DFT results

O vacancy near the interface of monoclinic HfO2(001) on amorphous SiO2, 0.5 Å into the monoclinic HfO2 from interface 2, total charge +2, reaction: H in the O vacancy + H on a nearby anion → the vacancy + H2
functional: DFT-HSE06
remark: one path at one site in one model; an end point may not be fully relaxed; more than one step, with one saddle converged; the path dips below its start; not checked against measurements
forward barrier: 0.36 eV

regular Si-O bond near the SiO2/4H-SiC(11-20) interface, 0.2 Å into the 4H-SiC from interface 1, total charge 0, reaction: Si-O + H2 → Si-H + H-O
functional: DFT-HSE06
remark: one path at one site in one model; not checked against measurements
forward barrier: 3.12 eV
reverse barrier: 1.44 eV
reaction energy (final less initial state): 1.68 eV

a regular Ge-O bond near the interface of HfO2 on Ge(001), 0.0 Å into the Ge from interface 1, the upper (001) face of Ge against HfO2, total charge 0, reaction: Ge-O + H2 → Ge-H + H-O
functional: r2SCAN+rVV10
remark: one path at one site in one model; the bonds that change differ from those named; an end point may not be fully relaxed; not checked against measurements
forward barrier: 1.75 eV
reverse barrier: 1.62 eV
reaction energy (final less initial state): 0.14 eV

O vacancy near the interface of HfO2/SiO2 on Si(110), 0.5 Å into the amorphous SiO2 from interface 1, the upper (110) face of Si against SiO2, total charge 0, reaction: Si-Si + H2O → Si-OH + H-Si
functional: DFT-r2SCAN
remark: one path at one site in one model; more than one step, with one saddle converged; not checked against measurements
forward barrier: 3.01 eV
reverse barrier: 3.67 eV

regular Si-O bond near the interface of SiO2 on relaxed Si0.25Ge0.75(001), 0.4 Å into the Si0.25Ge0.75 from interface 1, total charge 0, reaction: Si-O + H2 → Si-H + H-O
functional: RPBE
remark: one path at one site in one model; not checked against measurements
forward barrier: 2.02 eV

dangling orbital on arsenic back-bonded to two Ga atoms close to where Al2O3 meets the As-terminated (001) face of GaAs, 0.7 Å into the GaAs from interface 1, the upper As-terminated (001) face of GaAs against Al2O3, total charge 0, reaction: As-H → H in one of that atom's back bonds
functional: RPBE
remark: one path at one site in one model; the bonds that change differ from those named; not checked against measurements
forward barrier: 1.70 eV

a regular Al-O bond near the interface of amorphous Al2O3 on amorphous SiO2, 0.1 Å into the amorphous Al2O3 from interface 2, total charge 0, reaction: Al-O + H2 → Al-H + H-O
functional: DFT-HSE06
remark: one path at one site in one model; the bonds that change differ from those named; more than one step, with one saddle converged; not checked against measurements
forward barrier: 1.76 eV
reverse barrier: 1.07 eV

dangling bond on an O bonded to a single Si, near the interface of SiO2 on Si(110), 5.7 Å into the amorphous SiO2 from interface 1, total charge 0, reaction: O-H + H′2 → O-H′ + HH′
functional: DFT-HSE06
remark: one path at one site in one model; this method missed its lab check
forward barrier: 2.80 eV
reverse barrier: 2.80 eV
reaction energy (final less initial state): 0.00 eV

DB_Si (back-bonded to 1 Ge + 1 O + 1 Si) in the near-interface region of SiO2/Si0.5Ge0.5(001) with Si0.5Ge0.5 strained in plane to Si, 0.7 Å into the Si0.5Ge0.5 from interface 2, total charge 0, reaction: Si• + HF → Si-F + H
functional: LC-ωPBE
remark: one path at one site in one model; the released atom ends up bonded, not free; an end point may not be fully relaxed; the climb out of an intermediate well exceeds this barrier; more than one step, with one saddle converged; the path dips below its start; not checked against measurements
forward barrier: 0.48 eV